{"formula": "monoclinic Ag5CsTe4", "sg": "P2/c", "xc": "r²SCAN", "enthalpy of formation [eV per atom]": -0.27}